Computed values

* W (Im-3m), solute element Ru at the (110)-oriented free surface, surface: vicinal (5 4 -1), unreconstructed, step direction: [1-11], terrace width: 11.6 Å, coverage: 1 Ru per 8.2 Å of step, site: step-attached adatom: DFT (PBEsol) vertical distance above the unrelaxed step edge -0.33 Å, lateral distance from the unrelaxed step edge (positive towards the lower terrace) 2.42 Å, d_min(Ru-W) 2.41 Å
* Cu (Fm-3m), solute element Co at the (111)-oriented free surface, surface: unreconstructed (557), step type: A, terrace width: 12.4 Å, step length per Co: 7.6 Å, substitution site: step-foot Cu (top layer): DFT (PBEsol) vertical distance above the unrelaxed step edge -2.07 Å, lateral distance from the unrelaxed step edge (positive towards the lower terrace) 1.50 Å, d_min(Co-Cu) 2.48 Å
* Rh (Fm-3m), adsorbed Cl* on the (111) facet, hcp-hollow adsorption of Cl at a close-packed step (type B, triangular microfacet), binding to 1 Rh in the edge row and 2 in the terrace, Cl–Cl spacing 8.0 Å along the step, unreconstructed vicinal (332) with 12.3 Å terraces: DFT (PBEsol) vertical distance above the unrelaxed step edge 1.80 Å, lateral distance from the unrelaxed step edge (positive towards the lower terrace) -1.50 Å, d_min(Cl-Rh) 2.38 Å